When Ca substituting for Ga neighboring As substituting for N in wurtzite gallium nitride [P6_3mc] (charge 0, spin 1/2, about C3v symmetry, nucleus: Ga with 3 N at 1.91 to 1.95 Å and 1 As at 2.28 Å, 2.28 Å from the atom with the most spin, mean of 3 alike) is calculated with HSE06 hybrid DFT (remark: the isotropic part lacks core polarization), the ⁶⁹Ga A-tensor eigenvalue of least magnitude is -46.6 MHz, the intermediate-magnitude principal value of the ⁶⁹Ga hyperfine tensor is -54.0 MHz and the largest-magnitude principal value of the ⁶⁹Ga hyperfine tensor is -54.5 MHz.

We ran r2SCAN meta-GGA on an O atom (bonded to 1 Ga and 2 Zn; 2.81 Å from the defect) at interstitial H (charge -1; as H on metal; nearest metals Zn at 1.6 Å, Ga at 1.8 Å, Zn at 2.9 Å, Ga at 3.0 Å and Ga at 3.3 Å) in amorphous In-Ga-Zn oxide (In:Ga:Zn = 1:1:2) (remark: not checked against measurements; a learned potential made the glass; usually not the lowest form at this charge; includes a lasting rearrangement of the glass; without the cell's charged background, about 0.2 eV higher per unit of positive charge; with the core hole its sign may differ) and found that its O 1s BE shift (initial state only) vs. mean O BE of the defect-free film is -0.24 eV and its O 1s binding energy shift in the initial-state approximation, relative to the same atom without the defect is -0.31 eV.

We ran optB86b-vdW on a bilayer of GaSe-type Ga2SSe (S-Ga-Ga-Se from the bottom) on H-MoTe2 in AbA BaaB stacking (anion positions in capital letters, lowest plane first, strained to remove the lattice mismatch) (remark: not checked against measurements; sensitive to the choice of valence shells) and found that its interlayer gap Δz between the interfacial atomic planes is 3.315 angstrom.

We ran r2SCAN meta-GGA on an In atom (bonded to 5 O and 1 H; to 6 O without the defect; 2.09 Å from the defect) at interstitial H (charge -1; as H on metal; nearest metals In at 1.7 Å, In at 2.1 Å, In at 2.9 Å, Ga at 3.0 Å and In at 3.6 Å) in In-Ga-O in the amorphous phase (In:Ga at. ratio 3:1) (remark: such values missed their lab check, which had only other elements; a learned potential made the glass; usually not the lowest form at this charge; includes a lasting rearrangement of the glass) and found that its QCC C_Q for In-115 is 192 MHz and its EFG asymmetry parameter η is 0.89.

When an O atom (bonded to 2 Ga; to 3 Ga without the defect; 1.44 Å from the defect) at an O vacancy holding two H (charge +2; as one H on metal and a hydroxyl; the missing O was bonded to 3 Ga; nearest metals Ga at 1.8 Å, Ga at 1.8 Å, Ga at 2.3 Å, Ga at 2.9 Å and Ga at 3.3 Å) in amorphous Ga2O3 is calculated with r2SCAN meta-GGA (remark: not checked against measurements; a learned potential made the glass; without the cell's charged background, about 0.2 eV higher per unit of positive charge; with the core hole its sign may differ), the O 1s BE shift (initial state only) vs. mean O BE of the defect-free film is -0.30 eV and the O 1s binding energy shift in the initial-state approximation, relative to the same atom without the defect is 0.22 eV.

When vacancy-mediated Ni diffusion in ruthenium monosilicide [Pm-3m] (on the Si sublattice, in a pair with one Si vacancy) is calculated with PBEsol on r²SCAN geometries (remark: not checked against measurements; may not be converged with the cell's size), the solute–vacancy binding enthalpy at 0 K (positive when the pair is bound) is -0.15 eV.

When the recoil ejection of O from the surface of initially clean Ru(0001) with 5.3 O atoms added per nm² (O recoil perpendicular to and away from the surface, outermost site, 3 O–Ru surface bonds, cell area 0.76 nm², 0 K) is calculated with r²SCAN molecular dynamics (remark: this method missed its lab check on differences between elements' cohesive energies), the minimum recoil kinetic energy needed to escape the surface is 5.51 eV and the minimum recoil energy for ejection over the removal energy at frozen geometry is 1.03.

When MoSi2 [P6222] (C40 structure, in tension along [10-10], other stresses relaxed) is calculated with r2SCAN meta-GGA (remark: treated as a metal, though r2SCAN gives it a small gap), the true tensile stress σ at ε = 1% is 3.82 GPa, the true tensile stress σ at ε = 2.5% is 8.93 GPa, the true tensile stress σ at ε = 5% is 15.6 GPa, the true tensile stress σ at ε = 7.5% is 20.5 GPa, the true tensile stress σ at ε = 10% is 23.8 GPa and the true tensile stress σ at ε = 12.5% is 25.6 GPa.

We ran r²SCAN+rVV10 on Ba4Hf3O10 (Ruddlesden-Popper) ((001) film, +2% epitaxial strain, I4/mmm structure) (remark: not checked against measurements; functionals give different space groups) and found that its O contribution to the valence band maximum is 0.99, its relative contribution of Hf orbitals to the CB edge is 0.88 and its relative contribution of Ba orbitals to the CB edge is 0.08.

When S substituting for N neighboring Ge substituting for Al in wurtzite aluminum nitride [P6_3mc] (net charge +1, electron spin 1/2, roughly Cs local symmetry) is calculated with HSE06 hybrid DFT (remark: this charge is never the stable one), the total spin population on the Al atoms is 0.17 electrons, the total spin population on the Ge atoms is 0.34 electrons, the total spin population on the N atoms is 0.49 electrons and the total spin population on the S atoms is 0.00 electrons.

We ran LAK on r²SCAN geometries on a Ga atom (bonded to 4 O; to 5 O without the defect; 3.90 Å from the defect) at an O vacancy with one H 2.1 Å away (charge -1; as H on metal; the missing O was bonded to 3 Ga; the metals nearest to the vacant site are Ga at 1.5 Å, Ga at 1.6 Å, Ga at 2.1 Å, Ga at 3.2 Å and Zn at 3.3 Å) in Ga-Zn-O in the amorphous phase (Ga:Zn at. ratio 5:1) (remark: such values missed their lab check; a learned potential made the glass; metals trap two of the electrons; the sign means little, as η is near 1) and found that its gallium-71 quadrupolar coupling C_Q is -18.5 MHz.

We ran PBEsol ΔSCF on r²SCAN+rVV10 geometries on a surface Zr atom (bonded to 6 O, and to O of the adsorbate; 1.2 Å below the adsorbate-free surface's top heavy atom) beside reacted SiMe3(OH) (split into C3H9OSi (on Zr) and H (on O)) on bare monoclinic ZrO2(-111) (coverage 0.75 per nm²) (remark: its lab check passed, but had no case like this; other products may be lower; less sure for a transition metal in a compound) and found that its Zr 3d5/2 core-level shift with respect to the substrate line is -0.24 eV.

When a Zn atom (neighbours O at 1.90, 1.93, 1.95 and 1.98 Å; nearest metal Zn at 2.87 Å) in amorphous In-Ga-Zn-O (In:Ga:Zn = 2:1:3) (sample 7, generated by quenching, no defect introduced) is calculated with r2SCAN meta-GGA (remark: not checked against measurements; a learned potential made the glass), the Zn 1s BE shift (initial state only) vs. mean Zn BE of the defect-free film is 0.02 eV.

We ran r²SCAN on r²SCAN+rVV10 geometries on a surface O atom (bonded to H and 2 Ti; 1.3 Å below the adsorbate-free surface's top heavy atom) beside intact adsorbed Si(nPr)(OMe)3 on hydroxylated anatase TiO2(001), with 4.7 terminal OH per nm² (coverage 0.78 per nm²) (remark: the real surface's full reconstruction is left out) and found that its initial-state Bader charge of O (no core hole) is -1.26 e and its q_Bader(O) with the core hole (hole charge included) is -0.84 e.

We ran r²SCAN ΔSCF on r²SCAN+rVV10 geometries on a Cl atom (bonded to As of the surface) of reacted ClF3 (split into Cl (on As), F (on As) and 2 × F (on Ga)) on clean GaAs(110) surface (surface coverage 0.74 nm⁻²) (remark: not checked against measurements; other products may be lower) and found that its chlorine 2p3/2 core-electron binding energy shift (ΔCEBE) from Cl bonded to 3 F in gaseous ClF3 is -9.22 eV, its initial-state part of BE(Cl 2p3/2) − BE(2p3/2 of Cl bonded to 3 F in ClF3 gas) is -6.47 eV and its Cl 2p3/2 core-level shift minus its initial-state part, relative to Cl bonded to 3 F in gas-phase ClF3 is -2.75 eV.

When the band of the bend of OH bonded to Si (mixed with the Si-O stretch of OH bonded to Si; motion of the slab's own bonds; the 4th highest in wavenumber of 6 such; one mode per cell) at the reacting site before the step Si-O-H* + HfCl4 → Si-O-HfCl3* + HCl (earlier: SiCl4 binds at O-H and loses Cl as HCl, then H2O replaces the grafted group's Cl with OH, releasing HCl (three times)) on α-cristobalite SiO2(101) with 4.9 single silanols per nm² (1.6 nm² cell) is calculated with GGA-PBEsol (remark: not checked against measurements; rough, from few k-points), the in-plane infrared intensity I_x + I_y per cell is 42 km/mol.